Q: What does HSE give for wurtzite-derived Zn2SbN3?
A: The a-axis length is 10.03 angstrom, the lattice constant b is 5.772 angstrom, the lattice parameter c is 5.395 angstrom, the mass density is 6.267 g/cc, the ⟨d_NN⟩ is 1.992 angstrom and the average distance between Zn and its 4 nearest neighbours is 2.060 angstrom.

Task: estimate the rMS-RPBEl result for potassium titanium oxide (KTiO3) (space group C2/m) (remark: doubtful).
Answer: direction-averaged hole mass m_h (harmonic mean) 3.308 m₀

Task: estimate the r²SCAN result for intermetallic Ca2Co3Pb (space group R-3m).
Answer: density of states within about 0.4 eV of the Fermi energy 0.583 states/eV per atom, DOS spin polarization near E_F -47.76 % and maximum local spin moment 1.752 μB

Q: What does LDA give for an atomically thin sheet of iron chloride (FeCl2) (two layers, parallel, Cl over Fe)?
A: The net spin moment is 1.33 Bohr magnetons per atom.

Task: estimate the PBEsol+DMFT result for CrB-type VB.
Answer: largest persistent d-electron local moment in the paramagnet 0.088 μB, maximum short-time (τ = 0) d-shell moment 1.765 μB and mass enhancement m*/m 1.181

Q: What does LDA give for copper iron selenide (Cu3FeSe4) (space group P-43m)?
A: The formation energy from the elements is -0.18 eV atom⁻¹.

Task: estimate the r²SCAN result for SrCuO2 (space group Cmcm).
Answer: formation energy from the elements -1.92 eV atom⁻¹

Measurements on KNbO3 (Amm2) find a refractive index of 2.33 (at 633 nm).
Q: What does RS-DDH give for rhombohedral KNbO3?
A: The strong-absorption edge at α = 10 × 10⁴ cm⁻¹ is 5.129 eV, the reflectance at 589 nm is 13.28 %, the n at 589 nm is 2.147, the extinction coefficient κ (λ = 589 nm) is 0.000, the n at 193 nm is 2.569 and the extinction coefficient κ (λ = 193 nm) is 1.379.